{"compound": "N impurity at the fcc Ir Σ9 (221)[1-10] symmetric tilt GB", "system": "solute coverage 1.13 atoms/nm²", "method": "GGA-PBEsol", "remark": "the same calculation in r2SCAN missed its lab check", "segregation energy from its most stable site in bulk Ir (negative if bound) (most stable site) [eV]": -1.39}